First-principles data

compound, symmetry, system, theory, remark, result
In3AlAs4, P-43m, "Co on In's site, an ordered alloy", DD-RSH-CAM, a further charge may be stable; this method missed its lab check, highest stable defect charge state 0.00 e; lowest value of q among the stable charge states -1 e
"amorphous mixed oxide of indium, gallium and zinc in the atomic proportions 1:4:1", -, "H atom (of a hydroxyl; nearest O at 0.963 and 2.15 Å; its O has Ga at 1.90 Å (which has 5 O), Ga at 2.00 Å (6 O)) at interstitial H (charge -1; as a hydroxyl; nearest metals Ga at 2.4 Å, Ga at 2.4 Å, Ga at 2.5 Å, In at 2.7 Å and In at 2.9 Å)", r²SCAN, "such values missed their lab check, which had only other elements; a learned potential made the glass; metals trap two of the electrons, and in HSE06 such forms are almost never as stable as charge +1; includes a lasting rearrangement of the glass", quadrupolar coupling C_Q(²H) 0.296 MHz; EFG asymmetry parameter η 0.06